Simulation summary

At the r2SCAN level, Ni3ZnSi2 (P6/mmm) shows an avg. Bader vol. (Ni) of 12.1 Å3, an avg. Bader vol. (Zn) of 14.2 Å3 and an avg. Bader vol. (Si) of 13.3 Å3.
At the r2SCAN level, rhombohedral Sr4HfO6 (R-3c) shows an avg. Bader vol. (Sr) of 17.1 Å3, an avg. Bader vol. (Hf) of 9.7 Å3 and an avg. Bader vol. (O) of 15.7 Å3.
According to r2SCAN+rVV10, triclinic C26H22N4O2 (P-1) has an avg. Bader vol. (C) of 10.4 Å3, an avg. Bader vol. (H) of 5.6 Å3, an avg. Bader vol. (O) of 17.1 Å3 and an avg. Bader vol. (N) of 16.1 Å3.
According to r2SCAN, La2Mg4PdPt (Amm2) has an avg. Bader vol. (La) of 26.5 Å3, an avg. Bader vol. (Mg) of 12.7 Å3, an avg. Bader vol. (Pd) of 41.6 Å3 and an avg. Bader vol. (Pt) of 43.6 Å3.
According to r2SCAN, orthorhombic Hg2TeO5 (Pna21) has an avg. Bader vol. (Hg) of 19.2 Å3, an avg. Bader vol. (Te) of 8.7 Å3 and an avg. Bader vol. (O) of 12.4 Å3.
At the r2SCAN+rVV10 level, SrAu2Sb2 (P21/m) shows an avg. Bader vol. (Sr) of 20.3 Å3, an avg. Bader vol. (Au) of 26.2 Å3 and an avg. Bader vol. (Sb) of 27.1 Å3.
According to r2SCAN, tetragonal AgZnGa2 (P4/mmm) has an avg. Bader vol. (Ag) of 18.3 Å3, an avg. Bader vol. (Zn) of 14.5 Å3 and an avg. Bader vol. (Ga) of 16.7 Å3.
At the r2SCAN+rVV10 level, trigonal Nb3Se4S2 (P3m1) shows an avg. Bader vol. (Nb) of 13.5 Å3, an avg. Bader vol. (Se) of 27.0 Å3 and an avg. Bader vol. (S) of 25.7 Å3.
According to r2SCAN, rhombohedral Sr2Pt6SiAs (R-3m) has an avg. Bader vol. (Sr) of 19.0 Å3, an avg. Bader vol. (Pt) of 23.8 Å3, an avg. Bader vol. (Si) of 8.9 Å3 and an avg. Bader vol. (As) of 15.3 Å3.
According to r2SCAN, monoclinic Bi5Sb2O12 (C2/m) has an avg. Bader vol. (Bi) of 19.5 Å3, an avg. Bader vol. (Sb) of 10.0 Å3 and an avg. Bader vol. (O) of 14.9 Å3.
At the r2SCAN level, TiMo2C2 (C2/c) shows an avg. Bader vol. (Ti) of 9.0 Å3, an avg. Bader vol. (Mo) of 14.5 Å3 and an avg. Bader vol. (C) of 10.2 Å3.
According to r2SCAN, Mg2PdCu2 (R-3m) has an avg. Bader vol. (Mg) of 5.7 Å3, an avg. Bader vol. (Pd) of 25.6 Å3 and an avg. Bader vol. (Cu) of 18.2 Å3.